With r2SCAN meta-GGA, we obtain for L21 AlCo₂Ti a nearest-neighbour bond length d(Co–Al) of 2.52 Å and a nearest-neighbour bond length d(Co–Ti) of 2.52 Å.
Calculations on Mg₃Pt₁₂Sn [#123] with r2SCAN meta-GGA yield a R at λ = 450 nm of 64 %, a R at λ = 550 nm of 64 %, a R at λ = 633 nm of 65 % and a R at λ = 650 nm of 64 %.
Calculations on Sc2RhCu [Fm-3m] with r2SCAN meta-GGA yield an imaginary part of the interband dielectric function at 3 eV of 8.8 and an imaginary part of the interband dielectric function at 5 eV of 13.
Calculations on CoN₂Sr₂ [#12] with r2SCAN meta-GGA yield a volume of 17.8 A^3/atom.
Calculations on MoO₆Sr₂Ta [#14] with r2SCAN+U yield an elastic shear modulus of 83.5 GPa, an E of 215 GPa, a Poisson's ratio of 0.29, a volumetric mass density of 6.93 g/cm³, an incompressibility K of 171 GPa and a universal anisotropy index A^U of 0.23.
Calculations on BaGe₃S₉Sr₂ [#2] with r2SCAN+SOC yield a valence-band spin splitting of 0.00 meV, a valence-band spin-splitting strength αv of 0.00 eV Å, a spin-orbit-induced spin splitting in the conduction band of 0.00 meV and a linear spin-splitting coefficient of the conduction band of 0.00 eV Å.
Calculations on AgNpS₄Y [#74] with r2SCAN+rVV10 shifted to the HSE06 gap yield a calculated offset of the absorption onset above the band gap of 0.29 eV, a direct optical absorption onset E_onset at 10 μm⁻¹ of 2.79 eV, an α_direct at λ = 589 nm of 0.00 per μm and an ideal solar cell efficiency η (thickness L = 0.5 μm, direct absorption) of 9.2 %.
Calculations on Ga₈Pd₄Sr [#139] with r2SCAN meta-GGA yield a per-atom electron population of the occupied Pd(4d) states of 9.3, a centre of gravity of the occupied Pd 4d states with respect to the Fermi energy of -3.74 eV, a per-atom electron population of the occupied Ga(4s) states of 1.1, a centre of gravity of the occupied Ga 4s states with respect to the Fermi energy of -6.65 eV, a per-atom electron population of the occupied Ga(4p) states of 2.1 and a centre of gravity of the occupied Ga 4p states with respect to the Fermi energy of -3.90 eV.
Calculations on Mo2Pd3 [I4/mmm] with r2SCAN meta-GGA yield an imaginary part of the interband dielectric function at 0.5 eV of 137, an imaginary part of the interband dielectric function at 0.75 eV of 85, an imaginary part of the interband dielectric function at 1 eV of 59, an imaginary part of the interband dielectric function at 1.25 eV of 48, an imaginary part of the interband dielectric function at 1.5 eV of 42 and an imaginary part of the interband dielectric function at 2 eV of 26.
Calculations on Pu₂SnTe₆Tl₃ [#12] with r2SCAN+rVV10 yield a largest on-site spin moment (sphere-integrated) of 4.81 Bohr magnetons.
Calculations on CaLa4Cu6S10 [P-1] with r2SCAN meta-GGA yield a hole mass 4° off [101̄] of 0.58 m_e, a hole mass 19° off [101] of 1.3 m_e and a mh* (∥ b) of 1.9 m_e.
With r2SCAN meta-GGA, we obtain for Zr3Pd2PtZn3 [P-62m] a R at λ = 450 nm of 50 %, a R at λ = 550 nm of 57 %, a R at λ = 633 nm of 58 % and a R at λ = 650 nm of 58 %.
With r2SCAN meta-GGA, we obtain for PPd₆SnSr₂ [#166] a formation enthalpy of -0.72 eV/atom.
With r2SCAN meta-GGA, we obtain for BaMg2Al2 [I4/mmm] a bare conduction-electron plasma energy Ep of 4.54 eV, a smallest principal value of unscreened ħω_p of 4.11 eV, a lowest plasmon frequency of 10.49 eV, a plasmonic FOM (−Re ε/Im ε) at 633 nm of 0.29, a solar-weighted absorptance of an optically thick sample of 42 % and a T_lum (film thickness 10 nm) of 31 %.
With HSE06 hybrid DFT, we obtain for As₂BaPt₂ [#139] a calculated band gap of 0.00 eV.
With r2SCAN meta-GGA, we obtain for Eu₅Rh₂ [#15] a relative change in magnetic moment per unit volumetric strain, (dM/M)/(dV/V) of 0.00 and an incompressibility K of 34.8 GPa.